{"formula": "RbHgScF6", "sg": "#149", "xc": "HSE06", "remark": "without LO-TO splitting", "highest optical phonon frequency at Γ [1/cm]": 479}
{"formula": "MnNiCu2", "sg": "#139", "xc": "SevenNet-0 (machine-learned potential)", "c44 [GPa]": 57.44, "isotropic Poisson ratio (VRH)": 0.349, "polycrystalline longitudinal elastic wave velocity vl [km/s]": 4.755, "transverse wave speed cT in a polycrystalline solid [km/s]": 2.292, "elastic Debye temperature θD [K]": 333.8}
{"formula": "Hf2SnSb3", "sg": "#115", "xc": "PBEsol", "average DOS within approximately ±0.4 eV of the Fermi level [states/eV per atom]": 0.353}
{"formula": "YBr3", "sg": "C2/m", "xc": "r2SCAN+rVV10", "softest optical mode frequency at q = 0 (negative if unstable) [1/cm]": 43.63}
{"formula": "BaHBrCl", "sg": "Pm", "xc": "SevenNet-l3i5 (machine-learned potential)", "softest optical mode frequency at q = 0 (negative if unstable) [1/cm]": 37.44}
{"formula": "BaPbBO3Br", "sg": "P3", "xc": "LDA", "Hill shear modulus [GPa]": 10.83, "Hill Young's modulus EH [GPa]": 28.99, "highest zone-center phonon frequency of the computed cell [1/cm]": 1236, "isotropic Poisson ratio (VRH)": 0.339, "polycrystalline longitudinal elastic wave velocity vl [km/s]": 2.857, "transverse wave speed cT in a polycrystalline solid [km/s]": 1.411}
{"formula": "Ru2PtAl3", "sg": "P4/mmm", "xc": "HSE06", "calculated bandgap [eV]": 0.00}
{"formula": "PdNiAuIn", "sg": "#47", "xc": "OFR2", "formation energy [eV per atom]": -0.26}